the formation of BBr₂ and SiH₃Br from BBr₃ and SiH₃ via gas-phase abstraction was studied in PW6B95-D3(BJ)//ωB97X-D3(BJ), where its reaction enthalpy at 298 K equals 25.8 kJ/mol.

Within r2SCAN+rVV10, the reaction Ru(tmm)(CO)3 → C7H5O3Ru* + H* (by C-H scission; Ru(tmm)(CO)3 = tricarbonyl(trimethylenemethane)ruthenium) at a full inhibitor layer of pyridine (bound by pyridine → C5H4N* + ½ H2; 4.6 per nm²), less one molecule per cell, on bare Mo(110) (1.54 nm² cell) (remark: the inhibitors move aside, over an unknown barrier) is found to have a Bader charge of the reacting Mo atom at the transition state of 0.49 e, a Bader charge of the reacting C atom at the transition state of -0.49 e and a Bader charge of the reacting H atom at the transition state of -0.16 e.